Computed values

Compound & Space group & Theory & ħω_p (intraband, unscreened) [eV] & Minimum unscreened ħω_p over polarizations [eV] & Lowest plasmon excitation energy [eV] & Plasmonic FOM (−Re ε/Im ε) at 633 nm & Total solar absorptance of an opaque surface [%] & Visible light transmission (VLT) through a 10 nm film [%] \\
\hline
rhombohedral YNi$_2$Ge & #166 & DFT (r2SCAN) & 5.67 & 4.14 & 14.37 & 0.47 & 38 & 37 \\